First-principles data

PET-OMAD-S (machine-learned potential) predicts that KLiMgSe2 [I-4m2] (remark: without LO-TO splitting) has a highest zone-center phonon of 378 cm⁻¹.
DFT (PBEsol) gives HfO6SnSr2 [C2/m, monoclinic] (in the Sr2TiSnO6 lattice) (remark: without LO-TO splitting) a highest zone-center phonon of 854 cm⁻¹.